DFT results

| Formula | Space group | System | Functional | Unit cell dimension a [Å] | ⟨d⟩ from the doped site to its 3 NNs [Å] | Atomic volume change ΔΩ/Ω$_0$ [%] |
|---|---|---|---|---|---|---|
| BaSi2 | P4332 | Bi substituting for Si, 1 in 32 | r2SCAN | 6.784 | 2.798 | 2.096 |